Computed values

rhombohedral TiNbC2 (titanium niobium carbide) [R-3m] by r2SCAN => net magnetic moment μ 0.00 Bohr magnetons per atom
monoclinic Cu3GeP7 [P2_1/m] by HSE06 => valence-band Nv*K* at the HSE06 level 2.2, minimum effective mass of holes over all directions at the HSE06 level 0.31 m₀, maximum effective mass of holes over all directions with the HSE06 hybrid functional 0.84 m₀, minimum vertical separation between the two highest valence bands near the VBM (HSE06) 0.22 eV, assured HSE06 complexity factor for holes 2.2, assured HSE06 hole DOS effective mass 0.89 m₀
trigonal In2SeS [P3m1] by r2SCAN+rVV10 => D_calc 4.39 g/cm^3, energy above the convex hull of competing phases 159 meV atom⁻¹, atomisation energy per atom 3.29 eV atom⁻¹
orthorhombic Lu4TiN5 (lutetium titanium nitride) [Immm] by r2SCAN => elongation of the equilibrium morphology 1.04, flatness of the minimum-surface-energy crystal shape 1.005, weighted surface energy of the Wulff shape 1.22 J m⁻², energy of formation of a 5 nm nanocrystal -1.833 eV atom⁻¹, Wulff crystal sphericity 0.81